Computed values

DFT (PBEsol) run on D022 titanium trialuminide, neutral vacancy on the Al sublattice (VAl) (site 2 of 2), 36-site supercell, μ_Al at the Al-rich limit finished: ΔEf = 2.71 eV
revPBE run on Sc6InAlN8 in Pmmm, #47, neutral vacancy on the Sc sublattice (VSc) (site 1 of 3), 32-atom simulation cell, with respect to the elemental phases (remark: doubtful: it includes the strain energy of another functional's geometry) finished: ΔEf = 8.52 eV
MACE-MPA-0 (machine-learned potential) run on HfTiC2 in R-3m, neutral N interstitial, 28-atom cell, from the pure elements finished: ΔEf = 2.32 eV
PBEsol+D3(BJ) run on ordered Sn0.5Si0.5C in P3m1, #156, neutral vacancy on the Si sublattice (VSi) (site 1 of 3), 36-atom simulation cell, with respect to the elemental phases (remark: doubtful: it includes the strain energy of another functional's geometry) finished: ΔEf = 6.64 eV
r2SCAN+rVV10 run on willemite-II trisilicon tetranitride, neutral N interstitial (N_i), 28-site supercell, μ_N at the N-rich limit (remark: doubtful: it includes the strain energy of another functional's geometry) finished: ΔEf = 4.94 eV
DFT (PBEsol) run on ordered Sn0.5Ge0.1Si0.4 in Cm, #8, neutral Ge interstitial (Ge_i), 30-atom simulation cell, with respect to the elemental phases finished: ΔEf = 1.29 eV
DFT (PBEsol) run on Hf3CN2 in P-3m1, #164, neutral vacancy on the Hf sublattice (VHf) (next to 3 C and 3 N), biaxial ε∥ = +0.8% in (0001) ({111} in cubic indices), 24 atoms/cell, μi from the pure elements (remark: doubtful: it includes the strain energy of another functional's geometry) finished: ΔEf = 5.08 eV
PBE+D3(BJ) run on SiC in P63/mmc, neutral C vacancy, 48-atom cell, Si-rich (remark: doubtful: it includes the strain energy of another functional's geometry) finished: ΔEf = 1.61 eV